Simulation summary

## Pt2Ga2Al in P-3m1, interstitial Si
r2SCAN meta-GGA results
remark: with one Ga atom pushed out of its site
ΔV on adding one Si atom: 10.5 Å3

## Sc2O3 (scandium oxide) in R-3c, No. 167, silicon at an interstitial site
r2SCAN meta-GGA results
ΔV on adding one Si atom: 18.2 Å3
change in total magnetization of the cell upon insertion of one Si atom: 1.26 Bohr magnetons

## HgZn2O3 in Fdd2, interstitial Si
r2SCAN meta-GGA results
ΔV on adding one Si atom: 28.7 Å3
change in total magnetization of the cell upon insertion of one Si atom: 0.00 Bohr magnetons